First-principles data

crystal & space group & case & theory & ¹⁴N Fermi contact hyperfine constant [MHz] & ¹⁴N dipolar HFCC A$_{dip}$ (A∥ = A$_{iso}$ + 2A_dip) [MHz] & e²Qq/h (¹⁴N) [MHz] & integrated spin magnetization in the atom's Voronoi volume [electrons] \\
\hline
wurtzite AlN & P6$_{3}$mc, hexagonal & defect pair of a Ga dopant on an Al site and the N self-interstitial (Ga$_\text{Al}$–N$_\text{i}$), charge +2, spin 1/2, about C1 symmetry, nucleus: N with 1 N at 1.18 Å and 1 Al at 1.94 Å, part of the defect and with the most spin & DD-PBE0 on HSE06 geometries & 19.2 & 32.5 & 5.10 & 0.569 \\